Simulation summary

| compound | symmetry | case | functional | remark | formation energy [eV per atom] | experiment |
|---|---|---|---|---|---|---|
| RbLiPb2S3 | Cm | - | r2SCAN meta-GGA | doubtful: it relaxed to a cell whose proportions differ from the given one's by over 8% | -1.0 | - |
| Zr<sub>3</sub>CoSi<sub>3</sub> | C2/m, #12 | - | r2SCAN meta-GGA | - | -0.9 | - |
| SrCuTeF | P4/nmm, #129 | - | PBEsol+D3 | - | -1.9 | - |
| CdAlCl5 | Immm | - | optB88-vdW | - | -1.4 | - |
| Mg<sub>2</sub>HgZnS<sub>4</sub> | P3m1, #156 | - | DFT-LDA | doubtful: it includes the strain energy of another functional's geometry | -1.0 | - |
| WC | F-43m, #216 | - | BEEF-vdW | - | 0.5 | WC (α, P-6m2): formation enthalpy = -9.67 kcal/mol (298.15 K) |
| NaBa<sub>4</sub>Ta<sub>3</sub>O<sub>12</sub> | Im-3m, #229 | - | MACE-MPA-0 (machine-learned potential) | - | -3.0 | - |
| InCu<sub>3</sub>Se<sub>2</sub> | C2/m, #12 | - | HSE06 hybrid DFT | doubtful: it includes the strain energy of another functional's geometry | -0.3 | - |
| CuHg2GaSe4 | Ama2 | - | DFT (PBEsol) | - | -0.3 | - |
| SrAu<sub>2</sub> | P6/mmm, #191 | - | RPA@r2SCAN | - | -0.7 | - |
| NbB12 | Fm-3m | - | LAK | - | 0.0 | - |
| BaPbPCl | Pmm2, #25 | - | rVV10 | - | -1.1 | - |
| Cu<sub>4</sub>PtNi | Pm, #6 | - | MACE-MPA-0 (machine-learned potential) | - | -0.1 | - |
| Rb2Sb2OSe3 | P1 | - | r2SCAN meta-GGA | - | -1.0 | - |
| NpNi<sub>2</sub>Sn<sub>2</sub> | I4/mmm, #139 | - | DFT-LDA | doubtful: it includes the strain energy of another functional's geometry | 0.2 | - |
| LiNbRhTl | F-43m | - | MS0 | - | -0.3 | - |
| BiTaO<sub>4</sub> | P2/c, #13 | - | HSE06 hybrid DFT | doubtful: it includes the strain energy of another functional's geometry | -2.3 | - |
| TaCu3Al | Cmcm | - | HSE06 hybrid DFT | - | 0.0 | - |
| BaMgMnO4 | I4mm | - | DFT (PBEsol) | doubtful: it relaxed to a cell whose proportions differ from the given one's by over 8% | -2.2 | - |
| Co<sub>2</sub>Au<sub>2</sub>CuSb | P-6m2, #187 | - | r2SCAN meta-GGA | doubtful: it includes the strain energy of another functional's geometry | 0.3 | - |
| Cr<sub>2</sub>TaNbC<sub>4</sub> | Imma, #74 | Imma configuration, 46% heteroatomic pairs | DFT (PBEsol) | - | -0.2 | - |
| Sc4ZrLi5 | P4/mmm | - | BEEF-vdW | - | 0.2 | - |
| Ag2SnGeSi2P6 | P1 | P1 order with 50% unlike pairs | r2SCAN meta-GGA | - | -0.1 | - |
| BaSrAl<sub>4</sub>S<sub>8</sub> | C222, #21 | - | HSE06 hybrid DFT | - | -1.6 | - |